Simulation summary

Crystal & Symmetry & Theory & Remark & Formation energy per atom [eV/atom] \\
\hline
Sn9Si7 & Cmm2 & revPBE & doubtful: it includes the strain energy of another functional's geometry & 0.2 \\
rhombohedral W₃Ag₃Ta₂ & R3̄m, rhombohedral & DFT-LDA & doubtful: it includes the strain energy of another functional's geometry & 0.7 \\